Formula, Symmetry, System, Method, Result, experiment
Ba₂YS₃, -, "slab model of the (010) surface, slab thickness of about 13 Å, indexed in the ordered cell, S atoms nearest the surface replaced with Te", SOGGA, work function 3.36 eV, -
(1 1 0)-oriented monoclinic V₆C₅ surface, C2/m, 8.4 Å thick layer, DFT (r2SCAN), surface energy 3.07 J/m², -
(1 1 1)-oriented L12 Mn₃Sb surface, Pm-3m, 6.5 Å thick layer, DFT (r2SCAN), net moment 2.77 μB per atom, -
orthorhombic tin disulfide, Cmc2₁, -, r2SCAN+D3(BJ), lattice constant a 3.658 Å; lattice constant b 6.337 Å; lattice constant c 11.90 Å; density 4.402 g/cm³; mean distance to the nearest neighbour 2.569 Å; mean distance from Sn to its 6 nearest neighbours 2.569 Å, "SnS2 (berndtite, P-3m1): density = 4.5 g/cm³ (synthetic)"